{"formula": "BaYb2NiO5", "case": "(100) film, about 7 Å thick", "xc": "HSE06", "remark": "doubtful: the run may have ended in a false, metastable or unconverged electronic or spin state; 4f moments left out", "largest local magnetic moment (spin contribution) [μB]": 1.624}